First-principles data

Within r2SCAN+rVV10, the band of the symmetric C-H stretch of CH3 bonded to three Ru (one mode per cell) at the reacting site after the step GaMe3 → GaMe2* + Me* on clean (0001) surface of ruthenium (1.0 nm² per periodic cell) (remark: not checked against measurements; the product may have lower forms) is found to have an infrared intensity per cell for polarization perpendicular to the surface of 0.0 km/mol.

Within rev-vdW-DF2, the band of the C-C stretch of CH3 bonded to C (mixed with the rock of CH3 bonded to C; the higher in wavenumber of 2 such; one mode per cell) at the reacting site after the step O-AlMe(OiPr)* + H2O → O-Al(OH)(OiPr)* + CH4 (earlier: AlMe2(OiPr) monomer binds at O-H and loses Me as CH4) on amorphous InGaZnO4 slab bearing 6.9 OH per square nanometer of surface (1.2 nm² per periodic cell) (remark: not checked against measurements; one small patch, and a learned potential made the glass; the product may have lower forms) is found to have an infrared intensity per cell for polarization perpendicular to the surface of 1.2 km/mol.